DFT results

crystal, space group, system, theory, result, observed
tetragonal Gd-Mn-Al compound GdMn4Al8, I4/mmm, -, r2SCAN meta-GGA, density ρ 4.82 g/cm^3; energy above the convex hull of competing phases -2 meV per atom; energy of cohesion 3.87 eV/atom; DOS at the Fermi level 0.46 per eV per atom, -
Ti3Pd2In3, P-62m, -, DFT (PBE), density ρ 7.88 g/cm^3; energy above the convex hull of competing phases -9 meV per atom; energy of cohesion 4.15 eV/atom; DOS at the Fermi level 0.52 per eV per atom, -
triclinic Tl3PS4, P-1, no spin, r²SCAN+rVV10, density ρ 6.23 g/cm^3; energy of cohesion 3.36 eV/atom, "Tl3PS4 (K3PS4 type, Pnma): density = 6.04 g/cm³ (X-ray density, X-ray diffraction)"
orthorhombic GeTe2, Ibam, -, r²SCAN+rVV10, density ρ 5.25 g/cm^3; energy above the convex hull of competing phases 61 meV per atom; energy of cohesion 3.01 eV/atom; DOS at the Fermi level 0.13 per eV per atom, -